Computed values

Within GGA-PBEsol, Al3Sc5N8 in P-6m2, hexagonal (P-6m2 order with 25% unlike pairs) is found to have an energy relative to the P-6m2 order with 75% unlike pairs of -41.16 meV/atom.